Calculated properties

formula	symmetry	system	functional	calculated electronic band gap [eV]
zinc silicon nitride (ZnSiN2)	P3m1	+1% strain applied along the [0001] axis	HSE06	1.81